Computed values

Ca5Ag4Ge (space group P4/mmm) was studied in r²SCAN, where its formation energy from the elements equals -0.35 eV/atom.
trigonal NpAgRbCl$_6$ (space group P$\bar{3}$1c) was studied in r2SCAN+rVV10, where its formation energy from the elements equals -1.90 eV/atom.
tetragonal FeLiI$_4$ (space group P$\bar{4}$2c) was studied in r2SCAN+U+rVV10, where its formation energy from the elements equals -0.61 eV/atom.
Within r2SCAN+U, BaSrCrAmO6 (space group C2/c) is found to have a formation energy from the elements of -2.88 eV/atom.